DFT results

Within r2SCAN with HSE06 band edges, a Pt substitutional on Si in 3C-silicon carbide (remark: spin-orbit coupling matters here, and is left out; less sure for a partly filled d or f shell) is found to have a transition level above valence band (+2/+1) of 0.90 eV, a transition level below conduction band (+2/+1) of 1.32 eV, a transition level above valence band (+1/0) of 1.40 eV, a transition level below conduction band (+1/0) of 0.83 eV, a transition level above valence band (0/-1) of 1.89 eV and a transition level below conduction band (0/-1) of 0.34 eV.
Within PBE0-D3(BJ)//ωB97X-D3(BJ), the BO + Br⁺ + 2e⁻ channel in the electron ionization of gas-phase BOBr (remark: not checked against measurements) is found to have a thermochemical threshold energy at 0 K of 16.16 eV.
A N substitutional on O paired with an interstitial H atom in alpha-quartz silica in P3_221 (most stable geometry for each charge state) was studied in r2SCAN meta-GGA (remark: the supercell may bias an open shell's anisotropy; not checked against measurements), where its lowest principal value of the elastic dipole (positive if it expands the crystal) (charge +1, Fermi level at the valence band top) equals -0.9 eV, its middle principal value of the elastic dipole (positive if it expands the crystal) (charge +1, Fermi level at the valence band top) equals 0.1 eV and its highest principal value of the elastic dipole (positive if it expands the crystal) (charge +1, Fermi level at the valence band top) equals 2.3 eV.
The reaction GeH4(g) → GeH3* + H* (dissociative adsorption) at two bonded surface atoms (bare Si and bare Si) on Si(110) surface with its remaining dangling bonds terminated by H (periodic surface cell, 1.25 nm²) was studied in r2SCAN+rVV10 (remark: not checked against measurements), where its adsorption energy before reaction (negative if bound) equals -0.39 eV and its reaction energy (from the separated reactants to the product) equals -2.50 eV.
a 6-atom Cu cluster on bare Si0.5Ge0.5(100), with buckled dimers (p(2×2)) (lowest flat-lying form) was studied in r2SCAN+rVV10, where its shortest Cu-Cu distance within the cluster equals 2.37 Å, its shortest distance to a surface Si atom equals 2.30 Å, its net Bader charge on the cluster equals 0.06 e, its net Hirshfeld spin moment on the cluster equals 0.0 μB and its adhesion energy against the free cluster frozen in this shape (positive if bound) equals 10.93 eV.
Within PBEsol on r2SCAN geometries, a Ru substitutional on Cu in CuAl2 (copper dialuminide) in I4/mcm (remark: not checked against measurements) is found to have a solution energy (against bulk Ru and bulk Cu) of -0.74 eV.
Within r2SCAN+rVV10//rev-vdW-DF2, the reaction Al(EtCp)Cl* → AlCl* + (EtCp)* on Al/Ir-terminated IrAl(110) (remark: this method puts whole depositions too far uphill) is found to have a reaction energy (each species adsorbed separately) of 0.22 eV.
W/Pt(111) (single adatom) was studied in r2SCAN+rVV10 (remark: this method missed its lab check on metal adatoms; the program warned about an electronic state), where its adsorption energy from the free atom (negative if bound) equals -6.372 eV.